Calculated properties

Task: estimate the DFT-PBEsol result for Cl diffusion in fcc Rh along the Σ3 (112) symmetric tilt grain boundary with tilt axis [1-10] (remark: the same calculation in r2SCAN missed its lab check).
Answer: activation energy for diffusion along [1-10] (including any defect formation energy) 1.33 eV and activation energy for diffusion along [11-1] (including any defect formation energy) 2.47 eV

Task: estimate the DFT (r2SCAN) result for gold diffusion in the Ir lattice (remark: this method missed its lab check).
Answer: Q_d, including any defect formation 3.96 eV